Simulation summary

Calculations on CuInCl4 (I-4, #82) with PBEsol yield a stiffness matrix element C33 of 16.08 GPa, a stiffness matrix element C44 of 7.16 GPa, a longitudinal sound velocity vl (polycrystalline) of 1.831 km s⁻¹, a vt (polycrystal) of 1.147 km s⁻¹ and a Debye temperature from elastic wave velocities of 125.1 K.